DFT results

B1 ScN, (110) biaxial strain, ε = -1.5% | DFT (PBEsol) | lowest zone-center optical phonon frequency (negative if imaginary): 303.8 cm⁻¹
MgNiAgIn (F$\bar{4}$3m) | hybrid DFT (HSE06) | lowest zone-center optical phonon frequency (negative if imaginary): 94.50 cm⁻¹
L12 NbIr$_3$, uniaxial strain ε = +1% along [111] | DFT (PBEsol) | lowest zone-center optical phonon frequency (negative if imaginary): 135.7 cm⁻¹
KRbLaSbSe$_4$ (P2/m) | PET-OMat-S (machine-learned potential) | lowest zone-center optical phonon frequency (negative if imaginary): -47.93 cm⁻¹
V$_5$Mo$_2$ (R$\bar{3}$m), in the unit cell of Nb$_5$Mo$_2$ | DFT (PBEsol) | lowest zone-center optical phonon frequency (negative if imaginary): 130.0 cm⁻¹
AlB2 (P6/mmm), -1% uniaxial strain along [0001] | hybrid DFT (HSE06) | lowest zone-center optical phonon frequency (negative if imaginary): 312.7 cm⁻¹
PbGeTe$_4$ (I422), (001) biaxial strain, ε = -0.5% | hybrid DFT (HSE06) | lowest zone-center optical phonon frequency (negative if imaginary): -106.8 cm⁻¹
RbK2I3 (P-3m1) | vdW-DF2 | lowest zone-center optical phonon frequency (negative if imaginary): 42.45 cm⁻¹
AgAl$_7$ (Cmmm) | DFT (PBEsol) | lowest zone-center optical phonon frequency (negative if imaginary): 81.44 cm⁻¹
HfTiSi (P4/nmm), uniaxial strain ε = +1.6% along [110] | DFT (PBEsol) | lowest zone-center optical phonon frequency (negative if imaginary): 103.8 cm⁻¹
solid hydrogen peroxide (HO), under 4 GPa | HSE06+D3 | lowest zone-center optical phonon frequency (negative if imaginary): 112.8 cm⁻¹
CrIrSe (Cmcm) | HSE06+D3(BJ) | lowest zone-center optical phonon frequency (negative if imaginary): 96.09 cm⁻¹
ZrTaZn$_4$ (F$\bar{4}$3m) | DFT (PBEsol) | lowest zone-center optical phonon frequency (negative if imaginary): 96.54 cm⁻¹
Pb$_4$SSe$_2$Te (R3m), under 1.5 GPa | GFN1-xTB (tight binding) | lowest zone-center optical phonon frequency (negative if imaginary): 27.88 cm⁻¹
KCaYF$_6$ (P$\bar{6}$) | PET-MAD-S 1.6 (machine-learned potential) | lowest zone-center optical phonon frequency (negative if imaginary): 66.88 cm⁻¹
tetragonal zircon BiVO$_4$ (I4$_1$/amd), uniaxial strain ε = -0.8% along [100] | DFT (r2SCAN) | lowest zone-center optical phonon frequency (negative if imaginary): 65.41 cm⁻¹
NiAs-type AlAs (P6$_3$/mmc) | DFT (r2SCAN) | lowest zone-center optical phonon frequency (negative if imaginary): 164.1 cm⁻¹
CdGa$_2$O$_4$ spinel | DFT (r2SCAN) | lowest zone-center optical phonon frequency (negative if imaginary): 132.9 cm⁻¹ | mean electronic dielectric constant ε$_∞$: 4.108 | static refractive index n(0) averaged over directions: 2.027 | optical anisotropy Δn (n$_e$ − n$_o$): 0.000
BaCaFe (P2$_1$/m) | PET-OMat-S (machine-learned potential) | lowest zone-center optical phonon frequency (negative if imaginary): 49.54 cm⁻¹
Ga$_2$Si$_2$O$_7$ (C2/m) | DFT (PBEsol) | lowest zone-center optical phonon frequency (negative if imaginary): 44.42 cm⁻¹ | mean electronic dielectric constant ε$_∞$: 3.463 | static refractive index n(0) averaged over directions: 1.861
Ni$_5$Al (Cmmm), uniaxial strain ∥ [001]: -4.5%, transverse dimensions constant | DFT (PBEsol) | lowest zone-center optical phonon frequency (negative if imaginary): 188.4 cm⁻¹
Ca$_2$NiPtGa (Imm2), under 1.5 GPa | DFT (PBEsol) | lowest zone-center optical phonon frequency (negative if imaginary): 100.9 cm⁻¹
Ta$_3$Cr$_2$ (I4/mmm), in the unit cell of Ta$_3$Mo$_2$ | hybrid DFT (HSE06) | lowest zone-center optical phonon frequency (negative if imaginary): -57.60 cm⁻¹
WSTe (P$\bar{6}$m2) | rVV10 | lowest zone-center optical phonon frequency (negative if imaginary): 22.83 cm⁻¹